Calculated properties

According to TASK, S on As's site with added H near the interface of Al2O3 on As-terminated In0.5Ga0.5As(001) (d = 4.0 Å into In<sub>0.5</sub>Ga<sub>0.5</sub>As, interface 1: upper As-term. In<sub>0.5</sub>Ga<sub>0.5</sub>As(001)/Al<sub>2</sub>O<sub>3</sub>) (remark: one site in one model; a metastable level in HSE06; its depth differs with its charge; the same calculation in HSE06 missed its lab check) has an ε(+2/+1) − E<sub>VBM</sub>, In<sub>0.5</sub>Ga<sub>0.5</sub>As of 0.70 eV.